tetragonal K<sub>2</sub>Mg<sub>2</sub>SbBi (No. 99) / PET-OMat-S (machine-learned potential) / lowest optical phonon frequency at Γ (imaginary shown as negative): 60.89 1/cm / direction-averaged lattice contribution to the thermal conductivity at 300 K: 1.837 W m⁻¹ K⁻¹ / lattice thermal conductivity κ<sub>⊥</sub> (normal to c) at 300 K: 2.415 W m⁻¹ K⁻¹ / κ<sub>L</sub> along the c axis at 300 K: 0.681 W m⁻¹ K⁻¹ / average lattice thermal conductivity of the isotopically pure crystal at 300 K: 1.858 W m⁻¹ K⁻¹
triclinic InBrI<sub>2</sub> (No. 2) / LDA / lowest optical phonon frequency at Γ (imaginary shown as negative): 27.74 1/cm
tetragonal Ti<sub>2</sub>MoSb (No. 123) / PBEsol / lowest optical phonon frequency at Γ (imaginary shown as negative): 133.4 1/cm / phonon-limited in-plane resistivity ρ<sub>ab</sub> at 300 K: 40.77 μΩ cm / phonon-limited resistivity along the c axis at 300 K: 27.69 μΩ cm / e-ph coupling constant: 0.512 / electronic MFP λ<sub>e</sub> (T = 300 K): 3.517 nm
W2C3 (P63/mmc) / r2SCAN+D3(BJ) / lowest optical phonon frequency at Γ (imaginary shown as negative): -239.6 1/cm
cubic TiCoBi (No. 216) / LDA / lowest optical phonon frequency at Γ (imaginary shown as negative): 212.0 1/cm
tetragonal ordered Al<sub>0.5</sub>In<sub>0.5</sub>O (No. 107), -2% uniaxial deformation along [110] / r2SCAN+D4 / lowest optical phonon frequency at Γ (imaginary shown as negative): 206.0 1/cm / relative permittivity ε<sub>r</sub> (electronic contribution, averaged over directions): 4.499 / orientationally averaged refractive index in the long-wavelength limit: 2.121
In7PAs6 (R3m), +2% uniaxial strain along [11-20], other dimensions held / SevenNet-0+D3(BJ) (machine-learned potential) / lowest optical phonon frequency at Γ (imaginary shown as negative): 22.77 1/cm
C15b MgCu<sub>4</sub>Sn / HSE06 / lowest optical phonon frequency at Γ (imaginary shown as negative): 70.14 1/cm